DFT results

Q: What does r²SCAN give for a neutral Sr vacancy in SrHfCu4Al2 (P-6m2) (32-atom cell)?
A: The density of states within about 0.4 eV of the Fermi energy is 0.441 states/eV per atom.

Task: estimate the r2SCAN+rVV10 result for neutral hafnium on the palladium site (Hf(Pd)) in MgHf3Pd4 (No. 123) (32-atom supercell, referenced to the pure elements) (remark: doubtful: it includes the strain energy of another functional's geometry).
Answer: energy of formation 2.28 eV

Q: What does BLYP give for Li6P2Te3Se5 (No. 1)?
A: The formation energy per atom is -0.76 eV atom⁻¹.

Task: estimate the GGA-PBEsol result for lithium replacing magnesium (Li(Mg)) in MgLaAu4Zn2 (No. 166) (1 in every 4 substituted).
Answer: density of states within about 0.4 eV of the Fermi energy 0.420 states/eV per atom

Task: estimate the GGA-PBEsol result for Ge substituting for O in hexagonal LiO (P63/mmc) (1 in 16).
Answer: mean distance between the dopant and the closest atom 1.753 Å and atomic volume change ΔΩ/Ω0 24.71 %

Task: estimate the r²SCAN result for the (100) surface of Mg2CdZn2Te5 (I-4m2) (4.4 Å film).
Answer: ionization energy 5.71 eV

Task: estimate the HSE result for W4Te5S3 (No. 8).
Answer: computed band gap 1.21 eV

Task: estimate the GGA-PBEsol result for the (100) surface of SrPdAuAs2 (P4/nmm) (4.5 Å film) (remark: doubtful).
Answer: density of states within about 0.2 eV of the Fermi energy 0.370 states/eV per atom

Q: What does SCAN+rVV10 give for rhodium replacing zirconium (Rh(Zr)) (6-fold site) in hexagonal ZrO (1 in every 18 substituted) (remark: doubtful: it includes the strain energy of another functional's geometry)?
A: The substitution energy is 5.33 eV.

Task: estimate the vdW-DF3-opt2 result for the Sr2AgAl(010) surface (No. 11) (film thickness 11.6 Å) (remark: doubtful: it includes the strain energy of another functional's geometry).
Answer: specific surface energy 0.67 J/m2

Q: What does optB88-vdW give for Y6MnSn2 (No. 189) (remark: doubtful: it includes the strain energy of another functional's geometry)?
A: The formation energy per atom is -0.40 eV atom⁻¹.

Task: estimate the SOGGA result for the (100) surface of Au5Ag (Cmmm) (12.4 Å film).
Answer: WF 4.95 eV

Task: estimate the HISS+SOC result for the (10-10) surface of Sr3P2 (P-3m1) (17.6 Å film).
Answer: ionization energy 3.87 eV

Task: estimate the HSE result for the Tl2CdGeSe4(001) surface (No. 121) (film thickness 13.4 Å).
Answer: ionization energy 5.66 eV

Q: What does r²SCAN give for zinc replacing copper (Zn(Cu)) in CoCuAl2 (No. 225) (1 in every 8 substituted) (remark: doubtful)?
A: The substitution energy is 0.65 eV.

Task: estimate the r²SCAN result for the K2YO6I(110) surface (No. 225) (film thickness 8.7 Å).
Answer: conduction band minimum below the vacuum level 3.69 eV

Task: estimate the vdW-DF3-opt2 result for Ga substituting for Al (next to 6 Al, 3 Co, 4 Ir and 1 Rh) in Ir2RhCoAl4 (R-3m) (1 in 16).
Answer: density of states within about 0.4 eV of the Fermi energy 0.383 states/eV per atom

Task: estimate the r2SCAN+rVV10 result for neutral hafnium on the tin site (Hf(Sn)) in Hf5AgSn3 (No. 193) (supercell size: 36 atoms).
Answer: density of states within about 0.4 eV of the Fermi energy 0.660 states/eV per atom

Task: estimate the HSE result for the V2AlC(11-20) surface (No. 160) (film thickness 7.2 Å).
Answer: WF 3.59 eV

Task: estimate the rev-vdW-DF2 result for potassium replacing barium (K(Ba)) in Ba2AuAg3Sn4 (No. 21) (1 in every 6 substituted) (remark: doubtful: it includes the strain energy of another functional's geometry).
Answer: substitution energy 1.60 eV

Task: estimate the GAM result for the Co2PdAl3(110) surface (No. 123) (film thickness 7.9 Å) (remark: doubtful: it includes the strain energy of another functional's geometry).
Answer: specific surface energy 2.31 J/m2

Q: What does BEEF-vdW give for cobalt replacing nickel (Co(Ni)) in trirutile NiTa2O6 (1 in every 4 substituted) (remark: doubtful: it includes the strain energy of another functional's geometry)?
A: The substitution energy is 0.52 eV.

Task: estimate the SevenNet-0 (machine-learned potential) result for a neutral cadmium monovacancy (V(Cd)) in CdInGaO4 (No. 8) (28-atom supercell, referenced to the pure elements).
Answer: energy of formation 4.48 eV

Q: What does GGA-PBEsol give for Co3NiPt4Se16 (No. 1) (remark: doubtful: it includes the strain energy of another functional's geometry)?
A: The formation energy per atom is -0.33 eV atom⁻¹.